DFT results

Task: estimate the r²SCAN result for NaHgP (space group #194).
Answer: net spin moment 0.00 μ_B/atom

Q: What does r2SCAN+U+rVV10 give for CaCu3MnTc3O12 (space group #148)?
A: The D_calc is 6.29 g/cm^3, the E_compound − E_competing phases is 8 meV/atom and the Fermi-level density of states is 0.09 per eV per atom.

Task: estimate the r²SCAN result for PbYF7 (space group #4).
Answer: D_calc 5.10 g/cm^3, E_compound − E_competing phases 5 meV/atom and cohesive energy 4.60 eV/atom

Q: What does r2SCAN+U give for RbLiFe2O4 (space group #1)?
A: The ΔHf is -1.76 eV/atom.

Task: estimate the r2SCAN+rVV10 result for BiCu4O4 (space group C2/m).
Answer: ΔHf -0.73 eV/atom

Q: What does r²SCAN give for Sc2GeTe (space group #166)?
A: The compression modulus is 72 GPa.

Task: estimate the r²SCAN result for SrAuSnF7 (space group #67).
Answer: calculated minimum direct band gap 2.49 eV

Task: estimate the r²SCAN result for NiCoSe4 (space group #14).
Answer: net spin moment 0.17 μ_B/atom

Q: What does r²SCAN give for Ba3H5 (space group #193) (no spin)?
A: The calculated electronic band gap is 0.00 eV.

Q: What does r²SCAN give for Mo7C2 (space group P21/c)?
A: The ΔHf is -0.04 eV/atom.

Q: What does r2SCAN+U give for Fe3MoO6 (space group #206)?
A: The shear modulus is 72 GPa and the modulus of elasticity is 194 GPa.

Task: estimate the HSE06 with spin-orbit coupling result for K7P3 (space group #166).
Answer: calculated electronic band gap 0.51 eV